Simulation summary

Q: What does r2SCAN-L give for PdSbAs in Pmn2_1, No. 31?
A: The V/N is 22 Å3/atom.

Task: estimate the PET-OMat-S (machine-learned potential) result for Nb8Ag in I4/mmm (-0.5% biaxial strain in the (001) plane).
Answer: E_strained − E_unstrained 0.571 meV/atom and average in-plane normal stress (+ tensile, − compressive) -1.006 GPa

Task: estimate the r2SCAN-L result for PdHf5 in P4/mmm, No. 123.
Answer: average DOS within approximately ±0.2 eV of the Fermi level 1.036 states/eV per atom

Q: What does DFT-PBEsol give for Al2CuAgSe4 in I-42m, No. 121 (remark: doubtful)?
A: The ε(0) is 10.

Q: What does HSE06+D3(BJ) give for WTaSSe3 in P3m1, No. 156?
A: The incompressibility is 68 GPa.

Task: estimate the DFT (LDA) result for ordered PtSe0.5S0.5 in Fmmm, No. 69 (uniaxially strained by -2.25% along [100]).
Answer: E_strained − E_unstrained 4.274 meV/atom and uniaxial normal stress (compression negative) -2.959 GPa

Q: What does RPA@r2SCAN give for TaSi2C3 in P3m1, No. 156?
A: The heat of formation is 0.0 eV atom⁻¹.

Q: What does optB88-vdW give for PbCdAg2Se2Te2 in Fmm2, No. 42?
A: The average DOS within approximately ±0.2 eV of the Fermi level is 0.264 states/eV per atom.

Q: What does DFT-r2SCAN give for Sc2Ni2Ge in Immm (+1% biaxial strain in the (010) plane)?
A: The lowest optical-branch frequency at the BZ center (negative for an imaginary mode) is 119.9 cm⁻¹.

Task: estimate the r2SCAN-L result for CuTeF6 in Fm-3m.
Answer: heat of formation -1.8 eV atom⁻¹

Q: What does DFT-r2SCAN give for Ge3As4 in I-43d, No. 220 (cell parameters taken from Zr3As4)?
A: The lowest optical-branch frequency at the BZ center (negative for an imaginary mode) is 37.48 cm⁻¹.

Q: What does HSE06+BSE give for SnSrO3 in Imma, No. 74 (+1.5% [010]/[100] shear strain)?
A: The real part of the complex refractive index at 589 nm with excitonic effects is 2.055.

Task: estimate the DFT-PBEsol result for Zr2N2O in C2/m, No. 12.
Answer: highest phonon frequency at q = 0 for the cell used in the calculation 674.7 cm⁻¹

Task: estimate the DFT-PBEsol result for PbGe8Si3 in P3m1 (+2.25% shear strain between [1-100] and [11-20]).
Answer: lowest optical-branch frequency at the BZ center (negative for an imaginary mode) 29.69 cm⁻¹

Task: estimate the DFT-HSE06 result for Mo2BaO4 in Imma, No. 74.
Answer: calculated Eg 2.6 eV

Task: estimate the PET-OMat-S (machine-learned potential) result for Li2CdSiSe3Te in Cm.
Answer: incompressibility 32 GPa

Task: estimate the r2SCAN+rVV10 result for ZrBa2GeO6 in Fm-3m, No. 225.
Answer: V/N 13 Å3/atom

Q: What does DFT (LDA) give for Nb2Ta in Fd-3m, No. 227?
A: The calculated Eg is 0.0 eV.

Task: estimate the SG4 result for NiSe6Br2 in P-1.
Answer: calculated direct band gap 0.485 eV

Task: estimate the vdW-DF2 result for Ir2As2TeSe in P2_1, No. 4.
Answer: V/N 21 Å3/atom

Q: What does DFT-PBEsol give for MgGeN2 in R-3m, No. 166 (remark: without LO-TO splitting)?
A: The highest-frequency Γ mode without LO–TO splitting is 670 cm⁻¹.

Task: estimate the DFT-PBEsol result for Ba2Mg in I4/mmm.
Answer: room-temperature resistivity 53 uOhm cm

Task: estimate the SevenNet-0+D3(BJ) (machine-learned potential) result for Ga2In2Se3Te in Cm, No. 8.
Answer: Voigt–Reuss–Hill shear modulus 11.49 GPa, Hill-averaged Young's modulus 30.19 GPa and Poisson's ratio (Hill) 0.314

Task: estimate the DFT-PBEsol result for L12 Ni3Ge (-1.5% biaxial strain parallel to (111)).
Answer: V/N 11 Å3/atom

Q: What does DFT-PBEsol give for NiKF2Cl2 in P4/mmm, No. 123 (cell parameters taken from KTiF2Cl2)?
A: The average DOS within approximately ±0.2 eV of the Fermi level is 0.536 states/eV per atom.

Task: estimate the DFT (LDA) result for stannite SnZnCu2Se4 (+1% biaxial strain parallel to (110)).
Answer: E_strained − E_unstrained 1.546 meV/atom and average in-plane normal stress (+ tensile, − compressive) 1.187 GPa

Q: What does DFT-r2SCAN give for Cs2KInBr4 in P2/m (at 6 GPa)?
A: The V/N is 33 Å3/atom.

Task: estimate the PET-MAD-S 1.6 (machine-learned potential) result for Sr2TeF2 in I4/mmm, No. 139.
Answer: lowest optical-branch frequency at the BZ center (negative for an imaginary mode) 92.79 cm⁻¹, lattice thermal conductivity at room temperature, averaged over x, y and z 5.520 W/m·K, κL perpendicular to c at room temperature 6.475 W/m·K, lattice contribution to the c-axis thermal conductivity at room temperature 3.609 W/m·K and average κL at room temperature (isotopically pure) 5.612 W/m·K

Q: What does DFT-PBEsol give for AuCaBa2 in Amm2, No. 38?
A: The calculated Eg is 0.0 eV.

Q: What does DFT-r2SCAN give for Mg2Zn3Se2Te3 in R3m?
A: The heat of formation is -0.9 eV atom⁻¹.

Task: estimate the DFT-PBEsol result for famatinite Cu3SbS4 in I-42m, No. 121.
Answer: average DOS within approximately ±0.2 eV of the Fermi level 0.267 states/eV per atom

Q: What does DFT-r2SCAN give for Al2InYN4 in I-4, No. 82 (+1.5% biaxial strain parallel to (001))?
A: The V/N is 13 Å3/atom.